{"formula": "additional N atom in a-Ti42Si8N50", "case": "in one cell, at the highest saddle of the easiest endless path, with nearby atoms Ti 1.89, Ti 1.99, Si 2.21 Å away", "xc": "r²SCAN", "remark": "a learned potential made the glass", "imaginary vibrational frequency of N in the fixed host (lowest of three modes) [cm⁻¹]": 313, "rigid-host ν_vib(N) for the middle of the three modes [cm^-1]": 369, "highest of the three normal-mode frequencies of nitrogen in a rigid host [cm^-1]": 689}